Calculated properties

Compound; Space group; experiment; Theory; Remark; Enthalpy of formation [eV atom⁻¹]
Rh₇Tl; Fm-3m; -; DFT-PBEsol; -; 0.11
Ti₂Nb₃Co₅; P4/mmm; -; r2SCAN+rVV10; -; -0.12
GaIn₃N₃As; P3m1; -; DFT-r2SCAN; -; -0.05
Ti₃NbFe₂; P4/mmm; -; DFT-PBEsol; -; -0.29
ZrAgZn; P-62m; -; DFT-r2SCAN; -; -0.10
Sc₄Ir₂Tl; R-3m; -; PET-OMAD-S (machine-learned potential); -; -0.66
Sn2ReS3Se3; Cm; -; DFT-HSE06; doubtful: it includes the strain energy of another functional's geometry; -0.11
Co₂TiSi₂; I4/mmm; -; DFT-r2SCAN; -; -0.56
Lu₂SeO₅; Aem2; -; rVV10; -; -2.65
CaPbTe2; P4/mmm; -; optB88-vdW; -; -1.14
BaHfN2; P4/nmm; -; PET-OMat-S (machine-learned potential); -; -1.40
Y₃Sc₃Zn₂N₂; R-3m; -; DFT-HSE06; -; -0.95
Fe₂P; I4/mcm; Fe2P (P-62m): formation enthalpy = -39 kcal/mol (298 K); DFT-PBEsol; -; -0.36
Ru₂RhAl₃; P4/mmm; -; DFT-PBEsol; -; -0.81
Sr2In6Ga; P-3m1; -; DFT-r2SCAN; -; -0.40
Hg4SiGe3; R3m; -; PET-OMat-S (machine-learned potential); -; 0.27